DFT results

1. Sc9Sn2N8 (R-3m), no spin: r²SCAN+rVV10 V/N 13.6 Å3/atom
2. Sc2CI2 (P-3m1): r²SCAN+rVV10 modulus of rigidity (G) 27 GPa, modulus of elasticity 66 GPa
3. Li4Pt21Cu14 (C2/m), (0 0 1) face: r2SCAN E_vac − E_F 5.67 eV
4. CsCuAl2Se4 (Ima2), (101) surface: r2SCAN (remark: may be polar) surface formation energy 0.28 J/m²